Computed values

r2SCAN+rVV10 run on GaTe (gallium monotelluride) in C2/m finished: B/G = 2.17, longitudinal speed of sound = 2.45 km/s, shear wave velocity = 1.31 km/s, average sound velocity = 1.46 km/s, Debye temperature = 136 K, lower limit of lattice thermal conductivity = 0.28 W m⁻¹ K⁻¹; vs expt.: GaTe (monoclinic, C2/m): Debye temperature = 158 K
DFT-r2SCAN run on Zr4SnSiC2 in P-6m2 (remark: metallic, and in good metals electrons carry most of the heat) finished: B/G = 1.57, longitudinal speed of sound = 6.48 km/s, shear wave velocity = 3.81 km/s, average sound velocity = 4.22 km/s, Debye temperature = 487 K, lower limit of lattice thermal conductivity = 1.2 W m⁻¹ K⁻¹
DFT-r2SCAN run on Ba4SrCa2 in R-3m (remark: metallic, and in good metals electrons carry most of the heat) finished: B/G = 1.51, longitudinal speed of sound = 2.58 km/s, shear wave velocity = 1.53 km/s, average sound velocity = 1.70 km/s, Debye temperature = 132 K, lower limit of lattice thermal conductivity = 0.21 W m⁻¹ K⁻¹
DFT-r2SCAN run on Ba5Mg4Ag in P4/mmm (remark: metallic, and in good metals electrons carry most of the heat) finished: B/G = 1.65, longitudinal speed of sound = 2.97 km/s, shear wave velocity = 1.72 km/s, average sound velocity = 1.91 km/s, Debye temperature = 166 K, lower limit of lattice thermal conductivity = 0.30 W m⁻¹ K⁻¹
DFT-r2SCAN run on ErRhIn in P-62m (remark: metallic, and in good metals electrons carry most of the heat) finished: B/G = 3.54, longitudinal speed of sound = 3.84 km/s, shear wave velocity = 1.74 km/s, average sound velocity = 1.96 km/s, Debye temperature = 213 K, lower limit of lattice thermal conductivity = 0.54 W m⁻¹ K⁻¹
r2SCAN+U run on SrZnNi(PO4)2 in P-1 finished: B/G = 1.96, longitudinal speed of sound = 5.95 km/s, shear wave velocity = 3.28 km/s, average sound velocity = 3.66 km/s, Debye temperature = 479 K, lower limit of lattice thermal conductivity = 1.3 W m⁻¹ K⁻¹
r2SCAN+rVV10 run on Ba7Sb3O2 in I4/mmm (remark: metallic, and in good metals electrons carry most of the heat) finished: B/G = 1.97, longitudinal speed of sound = 3.50 km/s, shear wave velocity = 1.93 km/s, average sound velocity = 2.15 km/s, Debye temperature = 197 K, lower limit of lattice thermal conductivity = 0.39 W m⁻¹ K⁻¹
r2SCAN+U run on MnTi(BO3)2 in R-3 finished: B/G = 1.98, longitudinal speed of sound = 8.24 km/s, shear wave velocity = 4.53 km/s, average sound velocity = 5.05 km/s, Debye temperature = 708 K, lower limit of lattice thermal conductivity = 2.1 W m⁻¹ K⁻¹
DFT-r2SCAN run on Rb2B4O7 in P-1 finished: B/G = 2.05, longitudinal speed of sound = 4.97 km/s, shear wave velocity = 2.70 km/s, average sound velocity = 3.02 km/s, Debye temperature = 384 K, lower limit of lattice thermal conductivity = 1.1 W m⁻¹ K⁻¹
DFT-r2SCAN run on Ba3Al2ZrO8 in P-3m1 finished: B/G = 1.84, longitudinal speed of sound = 5.96 km/s, shear wave velocity = 3.35 km/s, average sound velocity = 3.73 km/s, Debye temperature = 448 K, lower limit of lattice thermal conductivity = 1.1 W m⁻¹ K⁻¹
DFT-r2SCAN run on Sr3V2O3S4 in P63 finished: B/G = 2.70, longitudinal speed of sound = 4.63 km/s, shear wave velocity = 2.31 km/s, average sound velocity = 2.59 km/s, Debye temperature = 284 K, lower limit of lattice thermal conductivity = 0.70 W m⁻¹ K⁻¹
r2SCAN+rVV10 run on Ca3Bi2Te6 in R-3m finished: B/G = 1.58, longitudinal speed of sound = 3.26 km/s, shear wave velocity = 1.91 km/s, average sound velocity = 2.12 km/s, Debye temperature = 196 K, lower limit of lattice thermal conductivity = 0.38 W m⁻¹ K⁻¹
DFT-r2SCAN run on Zr3Co2Au in P4/mmm (remark: metallic, and in good metals electrons carry most of the heat) finished: B/G = 2.70, longitudinal speed of sound = 4.70 km/s, shear wave velocity = 2.34 km/s, average sound velocity = 2.63 km/s, Debye temperature = 300 K, lower limit of lattice thermal conductivity = 0.77 W m⁻¹ K⁻¹
DFT-r2SCAN run on MoN2 (molybdenum dinitride) in P-6m2 finished: B/G = 1.60, longitudinal speed of sound = 9.39 km/s, shear wave velocity = 5.48 km/s, average sound velocity = 6.08 km/s, Debye temperature = 856 K, lower limit of lattice thermal conductivity = 2.5 W m⁻¹ K⁻¹
DFT-r2SCAN run on Sr2Pt4Al3Ge in P-4m2 (remark: metallic, and in good metals electrons carry most of the heat) finished: B/G = 4.81, longitudinal speed of sound = 3.83 km/s, shear wave velocity = 1.54 km/s, average sound velocity = 1.75 km/s, Debye temperature = 193 K, lower limit of lattice thermal conductivity = 0.53 W m⁻¹ K⁻¹
DFT-r2SCAN run on Mg2B24C in P-4n2 finished: B/G = 1.04, longitudinal speed of sound = 13.7 km/s, shear wave velocity = 8.91 km/s, average sound velocity = 9.78 km/s, Debye temperature = 1485 K, lower limit of lattice thermal conductivity = 4.6 W m⁻¹ K⁻¹